{"formula": "RhPt4Pd7", "sg": "P-3m1", "case": "Zn substitutional on Pd (site 4 of 4), Zn doping level: 14.3%", "xc": "r2SCAN", "near-Fermi-level density of states (DOS, window half-width ≈ 0.4 eV) [states/eV per atom]": 1.317}
{"formula": "TaVN", "sg": "P3m1", "xc": "HSE06", "near-Fermi-level density of states (DOS, window half-width ≈ 0.4 eV) [states/eV per atom]": 0.377}
{"formula": "Ti2Sn", "sg": "P6_3/mmc", "xc": "WC", "near-Fermi-level density of states (DOS, window half-width ≈ 0.4 eV) [states/eV per atom]": 0.918}
{"formula": "TaWMo2Se8", "sg": "Imm2", "case": "Ga substitutional on Mo, on 1 of 4 sublattice sites", "xc": "LDA", "remark": "doubtful: the cells may differ in a second way, such as a distortion that only some of them made, so their differences needn't come from the stated change", "near-Fermi-level density of states (DOS, window half-width ≈ 0.4 eV) [states/eV per atom]": 0.490}
{"formula": "delta-FeAl3Si2", "sg": "Pbcn", "case": "As substitutional on Si, on 1 of 8 sublattice sites", "xc": "PBEsol", "near-Fermi-level density of states (DOS, window half-width ≈ 0.4 eV) [states/eV per atom]": 0.248}
{"formula": "FeN2", "sg": "Pnnm", "case": "Ni substitutional on Fe, on 1 of 8 sublattice sites", "xc": "HSEsol", "near-Fermi-level density of states (DOS, window half-width ≈ 0.4 eV) [states/eV per atom]": 0.138}
{"formula": "YIn7P8", "sg": "Fmmm", "case": "close dopant pair", "xc": "r2SCAN", "near-Fermi-level density of states (DOS, window half-width ≈ 0.4 eV) [states/eV per atom]": 0.399}
{"formula": "Fe6Co2PdNi3", "sg": "P2/m", "case": "neutral Ni-on-Fe antisite (next to 2 Co, 4 Fe, 5 Ni and 1 Pd), 24-atom cell", "xc": "PBEsol", "near-Fermi-level density of states (DOS, window half-width ≈ 0.4 eV) [states/eV per atom]": 0.989, "degree of spin polarisation around E_F [%]": -37.15, "net spin magnetization integrated over the cell [μB]": 39.97, "maximum site-projected spin moment [μB]": 2.709}
{"formula": "MgMoSe4", "sg": "P2/c", "xc": "TPSS", "near-Fermi-level density of states (DOS, window half-width ≈ 0.4 eV) [states/eV per atom]": 0.417}
{"formula": "MnCo2Ni5", "sg": "Fmm2", "xc": "PBEsol", "near-Fermi-level density of states (DOS, window half-width ≈ 0.4 eV) [states/eV per atom]": 1.157, "degree of spin polarisation around E_F [%]": -46.22, "maximum site-projected spin moment [μB]": 3.110}
{"formula": "TaV5Rh2", "sg": "P-4m2", "case": "neutral Ta antisite on the Rh site, supercell size: 32 atoms", "xc": "r2SCAN+SOC", "near-Fermi-level density of states (DOS, window half-width ≈ 0.4 eV) [states/eV per atom]": 0.845}
{"formula": "MgPd3P", "sg": "P-1", "case": "neutral P antisite on the Pd site (site 1 of 3), supercell size: 30 atoms", "xc": "HSE06", "near-Fermi-level density of states (DOS, window half-width ≈ 0.4 eV) [states/eV per atom]": 0.307}